Calculated properties

At the DFT (LDA) level, a neutral In-on-Sr antisite (site 1 of 2) in Sr3ScIn12 [P4/mmm] (32-atom cell) shows a DOS near E_F (about ±0.4 eV) of 0.523 states/eV per atom.
According to DFT (LDA), the (110) surface of MgYScAl [F-43m] (10.0 Å film) (remark: doubtful: it includes the strain energy of another functional's geometry) has a surface formation energy of 1.33 J m⁻².
At the mBEEF level, the Sc4FeGa(110) surface [C2/c, #15] (film thickness 12.5 Å) shows a work function φ of 3.46 eV.
According to WC, CaMg4Sn3 [P4/mmm] has a DOS near E_F (about ±0.4 eV) of 0.266 states/eV per atom.
According to DFT (r2SCAN), magnesium replacing zinc (site 2 of 2) in Sr4Pd5Zn3 [P-6m2, #187] (sublattice concentration 1/9) has an energy of substitution of 0.38 eV.
According to MS-B86bl, WTi2SiC4 [P3m1] has a DOS near E_F (about ±0.4 eV) of 0.339 states/eV per atom.
At the r²SCAN+D3(BJ) level, a sheet of Pd2GeO6 [C2/m] (3 layers) shows a conduction band minimum below the vacuum level of 6.55 eV.
At the SevenNet-0 (machine-learned potential) level, Mo12NiPtGa2 [Fm-3, #202] shows a G_Hill of 89.12 GPa, a VRH-averaged elastic modulus E of 239.5 GPa, a highest zone-center phonon frequency of the computed cell of 270.6 1/cm, a mixing enthalpy with respect to Pm-3 Mo6PtGa and Pm-3 Mo6NiGa of -4.769 meV atom⁻¹, a ν_H of 0.344 and an aggregate compressional wave velocity V_P of 5.994 km s⁻¹.